- rock-salt NdS: PBEsol net magnetization 1.84 μB/atom
- MnZn3 intermetallic (P4/mmm): PBEsol net magnetization 0.00 μB/atom
- Mg12LuMn4Al12 intermetallic (I-42m): PBE net magnetization 0.00 μB/atom
- Fe4Co5Pt intermetallic (Cmmm), uniaxial strain ε = +1% along [001]: PBEsol net magnetization 1.93 μB/atom